{"formula": "ThNb4C5", "sg": "R-3m", "xc": "DFT-r2SCAN", "formation energy [eV/atom]": -0.54}
{"formula": "HfZrCo6B4", "sg": "P6/mmm", "xc": "DFT-r2SCAN", "shear modulus [GPa]": 158.8, "Young's modulus [GPa]": 396}
{"formula": "bismuth niobate", "sg": "Pnc2, No. 30", "xc": "r2SCAN+U", "net magnetic moment [μB/atom]": 0.00}
{"formula": "BaAcSbO4", "sg": "I4mm, No. 107", "xc": "DFT-r2SCAN", "density [g/cm³]": 6.79, "cohesive energy [eV/atom]": 5.37}